DFT results

| Formula | Case | Theory | Remark | Result |
|---|---|---|---|---|
| reaction Mo(CH2CHCH2)Cp(CO)2* → MoCp(CO)2* + CH2CHCH2* on Mo(110) precovered with 4.6 NH per nm² | A = 1.75 nm² | rev-vdW-DF2 | this method missed its lab check on clean surfaces' barriers; the barrier may be too high, as the path starts above the reactants' lowest state; the saddle has no imaginary mode on a rigid slab | energy barrier for the surface reaction from the adsorbed initial state 0.48 eV; apparent activation barrier, referenced to the gas-phase reactant -4.30 eV |
| a 2-atom Au cluster on monolayer MoSe2 | unreacted with the surface | HSE06+D3(BJ)//r²SCAN+rVV10 | the same calculation in r2SCAN+rVV10 missed its lab check | energy of the non-flat (heaped or upright) geometry referenced to the flat-lying geometry -0.16 eV |
| a-In–Ga–Zn–O with cation ratio In:Ga:Zn = 1:2:1 | O atom (bonded to 2 Ga and 1 Zn; 3.63 Å from the defect) at interstitial H (charge -1; as a hydroxyl; nearest metals Ga at 2.4 Å, Ga at 2.5 Å, In at 3.1 Å, Ga at 3.3 Å and Ga at 3.3 Å) | LAK on r²SCAN geometries | such values missed their lab check; a learned potential made the glass; metals trap two of the electrons, and in HSE06 such forms are almost never as stable as charge +1; includes a lasting rearrangement of the glass | ¹⁷O quadrupolar coupling constant C_Q 5.72 MHz |
| eighth transition state in the aqueous oxidation of the Ge-Si bond of Ge(OH)3-SiH3 (a cluster model of SiGe) by peracetic acid with HF | 3 further explicit waters, etchant at 1 mol/L, its parts already together, multistep oxidation; at this point: H transfer | B3LYP-D4/C-PCM | the vibrations don't confirm a saddle | d(Ge–Si) for the bond to the leaving group 4.475 Å |
| Si-I | nitrogen at a substitutional site complexed with carbon at an interstitial site, overall spin moment 1 μB when the defect charge is 0, 0 μB when it is -1 | HSE06 | - | configuration-coordinate difference ΔQ between the q = 0 and q = -1 equilibrium geometries 1.27 amu^½ Å; maximum ionic displacement between the 0 and -1 charge states 0.18 Å |
| α-cristobalite SiO2(101) surface with 4.9 single silanol groups per nm² | band of the Si-O stretch of OH bonded to Hf and Si (one mode per cell) at the reacting site after the step O-HfCl3* + glycol → O-HfCl2(OCH2CH2OH)* + HCl (earlier: HfCl4 binds at O-H and loses Cl as HCl), simulation cell of 1.6 nm² | rev-vdW-DF2 | such values missed their lab check in r2SCAN+rVV10; the product may have lower forms | ω_harm 795 cm-1 |
| substrate-free single-layer h-BN | one impact of a neutral 25 eV F atom, incident along the normal, on a line that passes 0.71 Å from B at the top and 0.73 Å from N at the top, slab at 0 K, at the moment of the greatest force on the projectile | PBEsol on r²SCAN geometries | not checked against measurements; one trajectory, not a mean | P.E. w.r.t. the resting slab and a non-interacting projectile 10.99 eV |
| amorphous InGaZnO4 with 6.9 OH per nm² | band of the Hf-O stretch of O bonded to Hf and two Zn (mixed with the symmetric Zn-O stretch of O bonded to Hf and two Zn; one mode per cell) at the reacting site after the step O-H* + O-HfCl3* → (O)2HfCl2* + HCl (earlier: HfCl4 binds at O-H and loses Cl as HCl), 1.2 nm² cell | PBEsol | not checked against measurements; one small patch, and a learned potential made the glass; the product may have lower forms | IR intensity per cell with the field normal to the surface 45 km/mol |